Q: What does DFT-r2SCAN give for Y2Ir3Ga (R-3m, no. 166)?
A: The elastic constant (C11) is 297 GPa, the elastic constant (C12) is 104 GPa, the elastic constant (C13) is 123 GPa, the elastic constant (C33) is 284 GPa, the elastic constant (C44) is 44.0 GPa and the elastic constant (C14) is 8.8 GPa.

Task: estimate the DFT-r2SCAN result for YNiCuGa2 (I-4m2, no. 119).
Answer: elastic constant (C11) 159 GPa, elastic constant (C12) 71.5 GPa, elastic constant (C13) 93.4 GPa, elastic constant (C33) 149 GPa, elastic constant (C44) 33.3 GPa and elastic constant (C66) 38.0 GPa